DFT results

## L12 Ni3Ge, (111) face, top layer Ni3Ge, then Ni3Ge
r2SCAN results
outer atoms move out from slab middle (Ni): -0.05 Å
outer atoms move out from slab middle (Ge): 0.10 Å

## K6CoSe4 [P63mc], (11-20) surface, ending in K over KSe, from the bulk band edges
r2SCAN+rVV10 results
electron affinity: 0.94 eV

## alpha-MoO3 [Pnma], Sb on Mo's site, in equilibrium with the phases into which the crystal would decompose
r2SCAN+rVV10 with HSE06 band edges results
formation energy with Fermi level at valence band top (charge +3): -0.02 eV
formation energy with Fermi level at valence band top (charge +2): 0.36 eV
formation energy with Fermi level at valence band top (charge +1): 1.32 eV
formation energy with Fermi level at valence band top (charge 0): 2.39 eV
formation energy with Fermi level at valence band top (charge -1): 4.44 eV

## β-Si3N4, chromium diffusing interstitially, q = +1, unpaired electrons: 5
RPA+ on r2SCAN's orbitals results
remark: this method missed its lab check
migration barrier (along [0 0 1]): 0.09 eV

## TiAuIn [F-43m, No. 216], (100) face, top layer a half-occupied layer of Au, then TiIn, from the bulk band edges
HSE06 results
ionization potential: 4.68 eV

## Sc2Mo3O12 [Pbcn], F on O's site, site 8d at 0.17 0.36 0.2
r2SCAN with HSE06 band edges results
remark: further charges may be stable
unpaired electrons (charge +1): 0.00
unpaired electrons (charge 0): 1

## CdI2 [P-3m1]
r2SCAN+rVV10 results
layer electron affinity: 3.73 eV
layer thickness between outermost nuclei: 3.44 Å
layer strain when freed: 0.0 %
layer spacing in the crystal: 6.89 Å
shortest contact between layers: 4.24 Å

## Li2SnSe3 [Cc, No. 9]
r2SCAN+rVV10 with HSE06 band edges results
n type limit below conduction band: -0.04 eV

## periclase (MgO), Sc_Mg-F_O complex
HSE06 results
remark: at or just beyond a band edge in HSE06
transition level above valence band (0/-1): 6.75 eV
transition level below conduction band (0/-1): -0.21 eV

## CaLaPt [F-43m, No. 216], neutral V_Ca, Ca-rich
r2SCAN results
unrelaxed formation energy: 1.53 eV
change of net moment: 0.0 μB

## SrRuO3 [P2_1/m, No. 11], (001) face, top layer O, then Sr
r2SCAN results
outer atoms move out from slab middle (O): -0.11 Å

## Bi6MgO8(SO4)2 [C2, No. 5], Pb_Bi, site 4c at 0.15 0.51 0.65, in the growth that favours it most
r2SCAN with HSE06 band edges results
remark: further charges may be stable
formation energy with Fermi level in mid gap: 0.14 eV